Simulation summary

Calculations on a phosphorus substitutional on antimony (6-fold site) in Fe₂InSb (space group P-6m2, No. 187) (doped with 16.7% phosphorus) with DFT (PBEsol) yield a N(E) within ~0.4 eV of E_F of 0.816 states/eV per atom, a spin polarization P close to the Fermi level of -30.31 %, a net magnetic moment of the simulation cell (spin only) of 23.37 Bohr magnetons and a highest spin moment of any atom of 2.311 Bohr magnetons.